Simulation summary

Q: What does DD-RSH-CAM give for interstitial Y in Y2MoO3(SeO3)3 (P-1)?
A: The (3+/+) defect level above the top of the valence band is 2.84 eV, the (3+/+) defect level below the bottom of the conduction band is 2.53 eV, the (+/0) defect level above the top of the valence band is 3.63 eV and the (+/0) defect level below the bottom of the conduction band is 1.75 eV.